Computed values

| compound | space group | system | functional | lattice constant a [angstrom] | unit cell dimension c [angstrom] | theoretical density [g/cm^3] | nearest-neighbor distance averaged over all atoms [angstrom] | minimum first-shell coordination distance d_min of Zr [angstrom] | maximum distance from Zr to its first-shell neighbors [angstrom] |
|---|---|---|---|---|---|---|---|---|---|
| ZrCuPb2 | P4/nmm | +3.6% biaxial strain in the (001) plane | DFT-PBEsol | 4.466 | 8.765 | 10.81 | 2.896 | 2.958 | 3.310 |